Crystal & Symmetry & Case & Functional & Result \\
\hline
ScVSi2 & Pmn21 & (100) surface, 5.4 Å film & PET-OMAD-S (machine-learned potential) & surface energy σ 1.72 J m-2 \\
InSn4 & Ccce, no. 68 & - & GGA-PBE & crystal density 6.744 g/cm3; average nearest-neighbor distance ⟨d_NN⟩ 3.025 Å; lattice parameter along the a axis 6.624 Å; b-axis lattice constant 12.56 Å; lattice parameter c 6.979 Å; average distance from In to its 8 nearest neighbors 3.171 Å \\